Computed values

We ran DD-PBE0 on HSE06 geometries on Cu on Ge's site in rutile GeO2 (space group P42/mnm) (charge -1, spin 1, about D2h symmetry, nucleus: Ge with 6 O at 1.84 to 1.92 Å, 2.85 Å from the atom with the most spin, mean of 2 alike) (remark: the isotropic part lacks core polarization) and found that its a_iso(⁷³Ge) is 4.82 MHz and its uniaxial part (A∥ − A_iso)/2 of the Ge-73 hyperfine tensor is 0.07 MHz.
When N substituting for O together with added H near the amorphous SiO2/amorphous InGaZnO4 interface (structural model 2) (d_int = 1.8 Å (in a-SiO2, from interface #1)) is calculated with DFT-HSE06 (remark: one site in one model; the passivant doesn't stay bonded at the defect; not checked against measurements), the E_bind (> 0 if bound) relative to interstitial H 5.0 Å into amorphous SiO2, EF at VBM (a-InGaZnO4) is 0.39 eV.
We ran r2SCAN-D4//ωB97X-D3(BJ) on the gas-phase dissociative electron attachment e⁻ + BMe3(NMe3) → BMe2(NMe3) + CH3⁻ (remark: not checked against measurements) and found that its thermochemical reaction threshold ΔE(0 K) is 3.78 eV.
We ran DFT-r2SCAN on the polar Pca2₁ phase of HfO2 with 6.25 cat.% Ti ((111) film, +2% biaxial strain, Hf30Ti2O64 SQS cell, homogeneous polarization switching via Pbcm with O crossing the cation planes) (remark: not checked against measurements) and found that its barrier height for polarization switching is 190.6 meV per formula unit, its relative energy of the reversed state (initial state = 0, dopants not redistributed) is 5.3 meV per formula unit and its spontaneous polarisation along c, taken as half the switched charge is 76.4 μC/cm2.
We ran r2SCAN ΔSCF on r2SCAN+rVV10 geometries on a C atom (in CH3; bonded to 3 H, and to N of the surface) of reacted InMe3 (split into CH3In (on Ga and N), CH3 (on N) and CH3 (on Ga)) on pristine GaN (10-10) facet (adsorption density 1.01 nm⁻²) (remark: not checked against measurements; other products may be lower) and found that its C 1s core-electron binding energy shift (ΔCEBE) from C attached to 3 H and one In in gaseous Me3In is 1.38 eV, its initial-state part of the C 1s shift (relative to C bonded to 3 H and In in gaseous InMe3) is 2.44 eV and its final-state (screening) part of the C 1s shift (relative to C bonded to 3 H and In in gaseous InMe3) is -1.06 eV.
When the dissociation of adsorbed CF2O into adsorbed CF2 and O on Cu(111) is calculated with harmonic transition-state theory on RPBE//rev-vdW-DF2, the lg(k_fwd/s⁻¹) at 200 °C is -10.9, the lg(k_fwd/s⁻¹) at 300 °C is -7.1, the lg(k_fwd/s⁻¹) at 400 °C is -4.5, the log10 of the reverse rate constant in s⁻¹ at 300 °C, per site at unit coverages is 10.6 and the log10 of the reactive sticking coefficient at 300 °C is -23.2.
We ran HSE06-D3(BJ)//r2SCAN+rVV10 on the etch step (*Ge)GeCl3 → *GeCl + GeCl2(g) (GeCl2 leaving; once the site has reacted with 2 HCl) on Ge(111), with one Cl on each top Ge atom (1.25 nm² cell) (remark: r2SCAN+rVV10 missed its lab check on barriers; includes the strain of a crowded layer; its electronic state is in doubt) and found that its E_act is 0.47 eV, its Ea,rev (from the adsorbed products) is 0.82 eV and its overall barrier including desorption (largest rise from any state to a later one) is 0.47 eV.
When the ligand transfer F* + Si(CH3)4 → CH3* + SiF(CH3)3, which hands CH3 to a top Si atom (originally bonded to 3 N and 1 F) on β-Si3N4(0001) surface terminated with 6.0 F and 6.0 NH per nm² (1.50 nm² surface cell) is calculated with ωB97M-V//r2SCAN+rVV10 (remark: r2SCAN+rVV10 missed its lab check on barriers; a lower path may exist), the activation energy Ea, referenced to the adsorbed state is 3.44 eV, the saddle-point energy relative to the separated reactants is 3.03 eV, the Ea,rev (from the adsorbed products) is 3.60 eV and the overall barrier including desorption (largest rise from any state to a later one) is 3.44 eV.
We ran r2SCAN+rVV10 on the reaction [C6H5N]H* + ZnEt2 → [C6H5N]ZnEt* + C2H6 (ZnEt2 = diethylzinc) at a full inhibitor layer of aniline (bound by aniline → C6H6N* + ½ H2; 2.6 per nm²) on bare Mo(110) surface (1.54 nm² supercell) (remark: not checked against measurements) and found that its ΔE‡ relative to the separated reactants is 0.76 eV, its activation energy Ea referenced to the adsorbed state is 1.41 eV, its reaction energy to the adsorbed products, relative to the separated reactants is -1.26 eV and its ΔE_rxn (separated reactants → separated products) is -0.98 eV.
We ran RPBE//r2SCAN+rVV10 on the reaction N2H4 → NHNH2* + H* (dissociative adsorption) on bare Ir(111) surface (1.02 nm² surface cell) (remark: r2SCAN+rVV10 missed its lab check on barriers) and found that its Ea (relative to the adsorbed state) is 0.75 eV, its ΔETS with reactants at infinite separation as reference is 0.13 eV and its activation energy of the reverse reaction is 0.60 eV.
When an isolated neutral Cl–Ga atom pair (CM-frame energies, classical scattering off the repulsive wall of the lowest electronic state found) is calculated with scalar-relativistic Hartree-Fock (remark: not checked against measurements), the MTCS at 100 eV is 3.41 Å², the MTCS at 300 eV is 1.95 Å², the MTCS at 1000 eV is 1.01 Å² and the MTCS at 3000 eV is 0.483 Å².
We ran TASK on r2SCAN geometries on Si3Ge (P-4m2) doped with nitrogen to 7.5×10²⁰ cm⁻³ (2.08% of the silicon sites) (ordered alloy, periodic array of neutral dopants, site beside 4 Si, at the undoped r2SCAN lattice, site symmetry m, no spin-orbit coupling) (remark: not checked against measurements) and found that its EV(doped) − EV(undoped) with the host cores aligned is -0.047 eV, its spectral weight retained by the valence band edge is 88 %, its N character of the VBM is 2.0 %, its exchange splitting of the valence band maximum (minority minus majority spin) is -0.034 eV, its ΔEC on doping (host-core aligned) is 0.024 eV and its fraction of spectral weight preserved at the conduction band edge is 95 %.
We ran harmonic transition-state theory on optB88-vdW//rev-vdW-DF2 on cyclo[C(C(CH)(CH3))CHCHC(CH3)CHCH]_ad → cyclo[C(C(C)(CH3))CHCHC(CH3)CHCH]_ad + H_ad on the (0001) surface of Ru (remark: the same calculation in rev-vdW-DF2 missed its lab check on barriers) and found that its lg(k_fwd/s⁻¹) at 200 °C is 9.9, its lg(k_fwd/s⁻¹) at 300 °C is 10.5, its lg(k_fwd/s⁻¹) at 400 °C is 10.9 and its log10 of the reverse rate constant in s⁻¹ at 300 °C, per site at unit coverages is 8.0.
When the S adatom on the (111) surface of platinum (Pt) (space group Fm-3m, no. 225) (fcc-hollow S, 3-fold coordinated by terrace Pt in the middle of a terrace 13.6 Å across, non-reconstructed (557) slab with close-packed A-type edges (square microfacets), 8.3 Å of step per adsorbate) is calculated with DFT-PBEsol, the Δz above the unrelaxed top layer of the terrace is 1.57 Å and the closest S-Pt contact is 2.25 Å.
When oxygen-vacancy–hydrogen complex near the interface of an amorphous HfO2 film on amorphous InGaZn4O7 (d_int = 0.2 Å (in a-HfO2, from interface #1)) is calculated with HISS (remark: one site in one model; the defect moves or rebonds away from this site; a lower structure may be missing; the passivant doesn't stay bonded at the defect; includes a wider rearrangement of the stack; not checked against measurements), the defect passivation energy, H2 molecule reference, mid-gap Fermi level of amorphous InGaZn4O7 (negative = energy released) is -1.70 eV.
When the dissociation of adsorbed CH2CNHC into adsorbed CH2CNC and H on Rh(111) is calculated with rev-vdW-DF2, the TS N···H distance (bond cleavage) is 1.47 Å, the ν_imag of the transition state (magnitude, slab frozen) is 1295 cm⁻¹, the transition-state net Bader charge of the adsorbate is -0.50 e and the ΔZPE‡ (forward) is -0.18 eV.